First-principles data

## aluminum-doped SiGe (F-43m) with a dopant concentration of 2.2×10²⁰ atoms/cm³ (0.926% of the silicon replaced), ordered alloy, periodically repeated neutral dopants, lattice constants fixed at the undoped r2SCAN values, no SOC
TASK on r2SCAN geometries results
remark: not checked against measurements
Fermi level below the valence band edge (undoped host with as many holes in rigid bands): 0.153 eV
density of states at the Fermi level (undoped host with as many holes in rigid bands): 2.2e+21 per eV per cm³

## the first transition state in the aqueous oxidation of the Si-Si bond of Si(OH)3-SiH3 (a cluster model of silicon) by H2O2 with HCl, 3 further explicit waters, etchant at 1 mol/L, its parts already together, multistep oxidation; at this point: Si-O forms
ωB97M-V/SMD//B3LYP-D4 results
Si-Si Wiberg bond order (bond to the leaving group): 0.91
intrinsic atomic orbital charge on the central Si: 1.50 e
intrinsic atomic orbital charge on the leaving Si: 0.32 e
Si-O Wiberg bond order (forming bond): 0.22

## clean (111) surface of copper, reaction C4H9S* + H2 → BuSH + H* at a full inhibitor layer of butanethiol (bound by BuSH → C4H9S* + ½ H2; 6.1 per nm²), A = 1.48 nm², P = 10 Pa
transition-state theory on r2SCAN+rVV10 results
remark: this method missed its lab check on layers' densities and losses; a higher saddle may lie on the way
log10 of the reverse rate constant in s⁻¹ (250 °C): 10.1
log10 of the reaction probability per collision (250 °C): -13.6

## amorphous InGaZnO4, O atom (bonded to 3 Ga; 2.55 Å from the defect) at an O vacancy holding one H (charge -1; as H on metal; the missing O was bonded to 1 In, 1 Ga and 1 Zn; nearest metals In at 1.6 Å, Ga at 1.7 Å, Zn at 2.5 Å, Zn at 2.7 Å and Ga at 3.7 Å)
r2SCAN results
remark: such values missed their lab check; a learned potential made the glass; metals trap two of the electrons, and in HSE06 such forms are almost never as stable as charge +1
quadrupole coupling C_Q of ¹⁷O: 5.68 MHz
field-gradient asymmetry η: 0.49

## rearranged surface-fluorinated m-HfO2(-111) slab bearing F, with a further 2 F substituted for each of 4.6 O atoms per nm², A = 1.31 nm² per surface cell
r2SCAN+rVV10 results
remark: a rebuilt layer, which a real surface needn't reach
mean Bader charge before the modification (surface Hf bonded to 1 F of the added atoms): 2.76 e
mean Bader charge after the modification (surface Hf bonded to 1 F of the added atoms): 2.79 e
mean length of the intact back bonds to F, O before the modification (surface Hf bonded to 1 F of the added atoms): 2.139 Å
mean length of the intact back bonds to F, O after the modification (surface Hf bonded to 1 F of the added atoms): 2.130 Å

## Zn substituting for Ru at the Σ5 (310)[001] symmetric tilt grain boundary in CsCl-type RuAl, 3.55 solute atoms per nm²
LAK + Landauer transport results
remark: the same calculation in r2SCAN missed its lab check on pure metals' clean boundaries; may not be converged
specific resistance added to the clean boundary's: -0.21 fΩ m²
specific resistance: 2.36 fΩ m²
mean electron reflection probability: 75.5 %
Landauer conductance per area: 0.3194 ×10¹⁵ S/m²

## wurtzite AlN (P63mc), Mn on Al's site, charge -1, 5 unpaired electrons, no free-carrier scattering, averaged over directions
r2SCAN + T-matrix and Boltzmann transport results
remark: this method missed its lab check on dopants that give free carriers; the defect's scattering is probably a little low; leaves out scattering by the defect's spin or reorientation
lattice thermal conductivity at 300 K (1e17 defects/cm³): 344 W/(m K)
lattice thermal conductivity at 300 K (1e18 defects/cm³): 337 W/(m K)
lattice thermal conductivity at 300 K (1e19 defects/cm³): 291 W/(m K)
lattice thermal conductivity at 300 K (1e20 defects/cm³): 171 W/(m K)
lattice thermal conductivity at 300 K (1e21 defects/cm³): 66.8 W/(m K)

## bare W(110), reaction RuCpEt(CO)2 → Ru(C5H5)(CO)2* + Et* (RuCpEt(CO)2 = dicarbonyl(cyclopentadienyl)(ethyl)ruthenium), 1.13 nm² cell
rev-vdW-DF2//r2SCAN+rVV10 results
remark: not checked against measurements
reaction energy (from the separated reactants to the adsorbed products, with the surface annealed): -5.03 eV